First-principles data

## F (interstitial) at the NiSi2/3C-SiC coincidence interface ((111)∥(111), both Si-terminated), areal solute density 1/1.13 nm⁻², commensurate 9:13 surface cells, θ = 13.9°, ε(SiC) = 2.9%, 2.9%
r2SCAN results
remark: not checked against measurements; an idealized interface, with no sites tried inside the SiC; the conductor would break within itself first
ΔEFS of an interstitial solute, bulk NiSi2 site to NiSi2 fracture surface (negative if bound): -4.19 eV